Computed values

At the DD-PBE0 on HSE06 geometries level, Ag_Al in α-aluminum oxide in R-3c, No. 167 (charge -1, spin 1/2, about C1 symmetry, nucleus: Al with 6 O at 1.82 to 2.01 Å, 2.83 Å from the atom with the most spin) shows a quadrupole coupling constant C_Q(²⁷Al) of 2.02 MHz and a N↑ − N↓ in the atom's Voronoi cell of -0.002 electrons. According to r2SCAN+rVV10//rev-vdW-DF2, an adlayer of SiCl on Rh(100) (1.16 nm² cell) (remark: at best metastable in rev-vdW-DF2; a forced packing, past saturation) has an E_f/adsorbate (mean) at 11.2 per nm², gas references SiH4, HCl and H2 of -3.03 eV.